Mn4P3 (manganese phosphide) (space group C2/m, monoclinic) (pressurized to 9 GPa) was studied in PBEsol (remark: doubtful: the cells may be in different spin or electronic states, so their differences needn't come from the stated change), where its magnetization M equals 0.4 μB per atom.